Calculated properties

Ba6PN2 (C2/m), (010) face, 4.1 Å thick film / TM / vacuum work function: 1.9 eV
VNiGa (I4mm), (110) surface, 7.5 Å film / r2SCAN meta-GGA / vacuum work function: 4.5 eV